We ran DFT (r2SCAN) on Mn2Fe3Si (space group P4mm) and found that its shear modulus is 74 GPa and its Young's modulus is 188 GPa.